Simulation summary

| Compound | Symmetry | System | Functional | Remark | Result |
|---|---|---|---|---|---|
| Al₇GaN₈ | Cm, No. 8 | Se(N), an ordered alloy, on the 4b site with 3 Al + 1 Ga neighbours at a mean 1.90 Å, in the growth that favours it most, with chemical potentials relative to the elements of -1.11 eV for Se and -1.03 eV for N | r2SCAN with HSE06 band edges | not converged with the cell's size; not checked against measurements | formation energy (charge -1, Fermi level at VBM) 11.32 eV |
| Al₃InP₄ | P4̄3m, No. 215 | Pt(In), an ordered alloy, in the growth that favours it most, with chemical potentials relative to the elements of -1.34 eV for Pt and -0.24 eV for In | r2SCAN with HSE06 band edges | not checked against measurements | formation energy (charge +2, Fermi level at VBM) 2.01 eV; formation energy (charge +1, Fermi level at VBM) 2.21 eV; formation energy (charge 0, Fermi level at VBM) 2.87 eV; formation energy (charge -1, Fermi level at VBM) 4.28 eV; formation energy (charge -2, Fermi level at VBM) 6.22 eV; defect formation energy at mid-gap 2.87 eV |
| tetragonal TiBaO₃ | - | Li(Ti), in the growth that favours it most, with chemical potentials relative to the elements of -2.54 eV for Li and -8.88 eV for Ti | r2SCAN with HSE06 band edges | the perfect host is probably unstable at 0 K; not checked against measurements | formation energy (charge +1, Fermi level at VBM) 3.06 eV; formation energy (charge 0, Fermi level at VBM) 3.04 eV; formation energy (charge -3, Fermi level at VBM) 5.04 eV; defect formation energy at mid-gap 0.08 eV |
| Zn₃MgSe₄ | P4̄3m, No. 215 | Li(Zn), an ordered alloy, in the growth that favours it most, with chemical potentials relative to the elements of -2.13 eV for Li and -1.67 eV for Zn | r2SCAN with HSE06 band edges | not checked against measurements | formation energy (charge +1, Fermi level at VBM) 1.23 eV; formation energy (charge -1, Fermi level at VBM) 1.42 eV; defect formation energy at mid-gap 0.10 eV |
| tellurobismuthite (Bi₂Te₃) | - | Fe(Bi), in the growth that favours it most, with chemical potentials relative to the elements of -0.1 eV for Fe and -0.52 eV for Bi | r2SCAN+rVV10 with HSE06 band edges | not converged with the cell's size; not checked against measurements | formation energy (charge +1, Fermi level at VBM) 0.75 eV; formation energy (charge 0, Fermi level at VBM) 0.63 eV |
| rhombohedral perovskite AlLaO₃ | - | Clᵢ, in the growth that favours it most, with chemical potentials relative to the elements of -1.27 eV for Cl | r2SCAN with HSE06 band edges | a lower state may be missing; not converged with the cell's size; not checked against measurements | formation energy (charge 0, Fermi level at VBM) 8.37 eV |
| hexagonal MoTe₂ | - | Hᵢ, in the growth that favours it most, with chemical potentials relative to the elements of -0.71 eV for H | r2SCAN+rVV10 with HSE06 band edges | not checked against measurements | formation energy (charge +1, Fermi level at VBM) 0.42 eV; formation energy (charge 0, Fermi level at VBM) 1.41 eV; formation energy (charge -1, Fermi level at VBM) 2.74 eV; defect formation energy at mid-gap 1.02 eV |
| 1T-HfS2 | P-3m1 | Gd on Hf's site, in the growth that favours it most, with chemical potentials relative to the elements of -5.91 eV for Gd and -5.1 eV for Hf | r2SCAN+rVV10 with HSE06 band edges | the guest's 4f shell is frozen; not checked against measurements | formation energy (charge +1, Fermi level at VBM) 2.33 eV; formation energy (charge -1, Fermi level at VBM) 1.85 eV; defect formation energy at mid-gap 0.92 eV |
| rutile GeO₂ | - | As(O), in the growth that favours it most, with chemical potentials relative to the elements of -0.07 eV for As and -2.7 eV for O | r2SCAN with HSE06 band edges | an unsure finite-size correction; not checked against measurements | formation energy (charge +4, Fermi level at VBM) -2.59 eV |
| rhombohedral Bi₂Se₃ | R3̄m, No. 166 | Pb(Bi), in the growth that favours it most, with chemical potentials relative to the elements of -1.33 eV for Pb and -1.09 eV for Bi | r2SCAN+rVV10 with HSE06 band edges | not checked against measurements | formation energy (charge +1, Fermi level at VBM) 0.81 eV; formation energy (charge -1, Fermi level at VBM) 0.61 eV; defect formation energy at mid-gap 0.21 eV |
| ferroelectric LiTaO3 | R3c | Ni on Ta's site, in the growth that favours it most, with chemical potentials relative to the elements of -1.31 eV for Ni and -8.51 eV for Ta | r2SCAN with HSE06 band edges | a lower state may be missing; not checked against measurements | formation energy (charge -5, Fermi level at VBM) 21.34 eV |
| rock-salt PbSe | - | Fe(Pb), in the growth that favours it most, with chemical potentials relative to the elements of 0 eV for Fe and -0.55 eV for Pb | r2SCAN+rVV10 with HSE06 band edges | not checked against measurements | formation energy (charge +1, Fermi level at VBM) 0.85 eV; formation energy (charge 0, Fermi level at VBM) 1.04 eV; defect formation energy at mid-gap 1.04 eV |
| Al₇ScN₈ | Cm, No. 8 | Pb(Sc), an ordered alloy, in the growth that favours it most, with chemical potentials relative to the elements of 0 eV for Pb and -3.33 eV for Sc | r2SCAN with HSE06 band edges | the host itself is unstable; the chemical potentials are unsure; not checked against measurements | formation energy (charge +1, Fermi level at VBM) 0.14 eV; formation energy (charge 0, Fermi level at VBM) 3.84 eV; formation energy (charge -1, Fermi level at VBM) 7.73 eV; formation energy (charge -2, Fermi level at VBM) 13.62 eV; defect formation energy at mid-gap 2.81 eV |
| zinc-blende GaP | F-43m | Ir on Ga's site, in the growth that favours it most, with chemical potentials relative to the elements of -0.95 eV for Ir and -0.28 eV for Ga | r2SCAN with HSE06 band edges | not checked against measurements | formation energy (charge +2, Fermi level at VBM) 1.60 eV; formation energy (charge +1, Fermi level at VBM) 1.76 eV; formation energy (charge 0, Fermi level at VBM) 2.40 eV; formation energy (charge -1, Fermi level at VBM) 3.75 eV; formation energy (charge -2, Fermi level at VBM) 5.53 eV; formation energy (charge -3, Fermi level at VBM) 8.00 eV |
| 2H-MoSe₂ | - | Mnᵢ, in the growth that favours it most, with chemical potentials relative to the elements of -0.85 eV for Mn | r2SCAN+rVV10 with HSE06 band edges | a lower state may be missing; the defect may not keep this charge in a larger cell; not checked against measurements | formation energy (charge -2, Fermi level at VBM) 5.74 eV |
| AlGaSb₂ | P4̄m2, No. 115 | Zr(Al), an ordered alloy, in the growth that favours it most, with chemical potentials relative to the elements of -1.65 eV for Zr and -0.26 eV for Al | r2SCAN+rVV10 with HSE06 band edges | not checked against measurements | formation energy (charge +1, Fermi level at VBM) 1.98 eV; formation energy (charge 0, Fermi level at VBM) 2.64 eV; formation energy (charge -1, Fermi level at VBM) 3.83 eV; formation energy (charge -2, Fermi level at VBM) 5.78 eV; defect formation energy at mid-gap 2.52 eV |
| yttrium aluminum garnet (Al₅Y₃O₁₂) | - | Se(O), in the growth that favours it most, with chemical potentials relative to the elements of 0 eV for Se and -3.04 eV for O | r2SCAN with HSE06 band edges | the defect may not keep this charge in a larger cell; not checked against measurements | formation energy (charge -1, Fermi level at VBM) 10.42 eV |
| CaF₂ | Fm3̄m, No. 225 | Re(Ca), in the growth that favours it most, with chemical potentials relative to the elements of 0 eV for Re and -6.83 eV for Ca | r2SCAN with HSE06 band edges | an unsure finite-size correction; not checked against measurements | formation energy (charge +4, Fermi level at VBM) -10.21 eV; formation energy (charge +3, Fermi level at VBM) -9.32 eV; formation energy (charge -3, Fermi level at VBM) 28.40 eV; formation energy (charge -4, Fermi level at VBM) 37.54 eV |
| CdMg₃Te₄ | P4̄3m, No. 215 | Rh(Mg), an ordered alloy, in the growth that favours it most, with chemical potentials relative to the elements of -0.04 eV for Rh and -1.28 eV for Mg | r2SCAN+rVV10 with HSE06 band edges | the defect may not keep this charge in a larger cell; an unsure finite-size correction; not checked against measurements | formation energy (charge +3, Fermi level at VBM) 1.62 eV |
| orthorhombic perovskite ZrPbO₃ | Pbam, No. 55 | S(O), on the 4f site with 2 Zr neighbours at a mean 2.05 Å, in the growth that favours it most, with chemical potentials relative to the elements of -0.92 eV for S and -2.09 eV for O | r2SCAN with HSE06 band edges | an unsure finite-size correction; a lower state may be missing; not checked against measurements | formation energy (charge +6, Fermi level at VBM) -4.16 eV |
| α-As₂Se₃ | - | Pt(As), on the 4e site with 3 Se neighbours at a mean 2.42 Å, in the growth that favours it most, with chemical potentials relative to the elements of -1.24 eV for Pt and -0.28 eV for As | r2SCAN+rVV10 with HSE06 band edges | not checked against measurements | formation energy (charge +3, Fermi level at VBM) 2.03 eV; formation energy (charge +1, Fermi level at VBM) 1.43 eV; formation energy (charge 0, Fermi level at VBM) 1.98 eV; formation energy (charge -1, Fermi level at VBM) 3.21 eV; formation energy (charge -2, Fermi level at VBM) 4.80 eV; formation energy (charge -3, Fermi level at VBM) 6.30 eV |
| tausonite (TiSrO₃) | - | Arᵢ, in the growth that favours it most, with chemical potentials relative to the elements of 0 eV for Ar | r2SCAN with HSE06 band edges | a lower state may be missing; the guest may have taken a host atom's site; not checked against measurements | formation energy (charge 0, Fermi level at VBM) 7.07 eV |
| zinc-blende CdTe | F-43m | interstitial Ag, in the growth that favours it most, with chemical potentials relative to the elements of 0 eV for Ag | r2SCAN+rVV10 with HSE06 band edges + a hydrogenic model with r2SCAN's band mass | a lower state may be missing; not checked against measurements | formation energy (charge 0, Fermi level at VBM) 1.47 eV |
| Zn₄SeS₃ | P4̄3m, No. 215 | C(Zn), an ordered alloy, in the growth that favours it most, with chemical potentials relative to the elements of 0 eV for C and -1.7 eV for Zn | r2SCAN with HSE06 band edges | an unsure finite-size correction; not checked against measurements | formation energy (charge -3, Fermi level at VBM) 12.30 eV |